DFT results

isolated neutral He–Sc diatomic system, lowest electronic state found by scalar-relativistic r²SCAN -> ΔE from the lowest to the next-lowest electronic configuration found at R = 0.8 Å 0.02 eV, ΔE from the lowest to the next-lowest electronic configuration found at R = 0.9 Å 0.07 eV, ΔE from the lowest to the next-lowest electronic configuration found at R = 1 Å 0.08 eV, ΔE from the lowest to the next-lowest electronic configuration found at R = 1.1 Å 0.09 eV, ΔE from the lowest to the next-lowest electronic configuration found at R = 1.2 Å 0.09 eV, ΔE from the lowest to the next-lowest electronic configuration found at R = 1.3 Å 0.11 eV
an isolated pair of neutral C and Ne atoms, lowest electronic state found by scalar-relativistic r²SCAN -> ΔE from the lowest to the next-lowest electronic configuration found at R = 0.25 Å 0.96 eV, ΔE from the lowest to the next-lowest electronic configuration found at R = 0.3 Å 0.51 eV, ΔE from the lowest to the next-lowest electronic configuration found at R = 0.35 Å 0.64 eV, ΔE from the lowest to the next-lowest electronic configuration found at R = 0.4 Å 0.70 eV, ΔE from the lowest to the next-lowest electronic configuration found at R = 0.45 Å 0.82 eV, ΔE from the lowest to the next-lowest electronic configuration found at R = 0.5 Å 0.64 eV
isolated neutral Mo–Re diatomic system, lowest electronic state found by scalar-relativistic r²SCAN -> ΔE from the lowest to the next-lowest electronic configuration found at R = 0.9 Å 0.37 eV, ΔE from the lowest to the next-lowest electronic configuration found at R = 1 Å 0.29 eV, ΔE from the lowest to the next-lowest electronic configuration found at R = 1.1 Å 0.14 eV, ΔE from the lowest to the next-lowest electronic configuration found at R = 1.2 Å 0.06 eV, ΔE from the lowest to the next-lowest electronic configuration found at R = 1.3 Å 0.29 eV, ΔE from the lowest to the next-lowest electronic configuration found at R = 1.4 Å 0.54 eV
an isolated pair of neutral Ge and Y atoms, lowest electronic state found by scalar-relativistic r²SCAN -> ΔE from the lowest to the next-lowest electronic configuration found at R = 0.3 Å 0.76 eV, ΔE from the lowest to the next-lowest electronic configuration found at R = 0.35 Å 0.67 eV, ΔE from the lowest to the next-lowest electronic configuration found at R = 0.4 Å 0.28 eV, ΔE from the lowest to the next-lowest electronic configuration found at R = 0.6 Å 0.05 eV, ΔE from the lowest to the next-lowest electronic configuration found at R = 0.7 Å 0.37 eV, ΔE from the lowest to the next-lowest electronic configuration found at R = 0.8 Å 0.18 eV
isolated neutral Ru–Cd diatomic system, lowest electronic state found by scalar-relativistic r²SCAN -> ΔE from the lowest to the next-lowest electronic configuration found at R = 1 Å 0.59 eV, ΔE from the lowest to the next-lowest electronic configuration found at R = 1.1 Å 0.33 eV, ΔE from the lowest to the next-lowest electronic configuration found at R = 1.2 Å 0.04 eV, ΔE from the lowest to the next-lowest electronic configuration found at R = 1.3 Å 0.37 eV, ΔE from the lowest to the next-lowest electronic configuration found at R = 1.4 Å 0.61 eV, ΔE from the lowest to the next-lowest electronic configuration found at R = 1.5 Å 0.59 eV
Ne + Ne system (two neutral atoms in free space), lowest electronic state found by scalar-relativistic r²SCAN -> ΔE from the lowest to the next-lowest electronic configuration found at R = 0.45 Å 0.15 eV, ΔE from the lowest to the next-lowest electronic configuration found at R = 0.5 Å 0.32 eV, ΔE from the lowest to the next-lowest electronic configuration found at R = 0.6 Å 0.60 eV, ΔE from the lowest to the next-lowest electronic configuration found at R = 0.7 Å 0.84 eV, ΔE from the lowest to the next-lowest electronic configuration found at R = 1 Å 0.10 eV
an isolated pair of neutral Kr and I atoms, lowest electronic state found by scalar-relativistic r²SCAN -> ΔE from the lowest to the next-lowest electronic configuration found at R = 3.5 Å 0.16 eV
isolated neutral In–Hf diatomic system, lowest electronic state found by scalar-relativistic r²SCAN -> ΔE from the lowest to the next-lowest electronic configuration found at R = 0.4 Å 0.15 eV, ΔE from the lowest to the next-lowest electronic configuration found at R = 0.45 Å 0.54 eV, ΔE from the lowest to the next-lowest electronic configuration found at R = 0.5 Å 0.44 eV, ΔE from the lowest to the next-lowest electronic configuration found at R = 0.6 Å 0.02 eV, ΔE from the lowest to the next-lowest electronic configuration found at R = 0.7 Å 0.51 eV, ΔE from the lowest to the next-lowest electronic configuration found at R = 0.8 Å 0.16 eV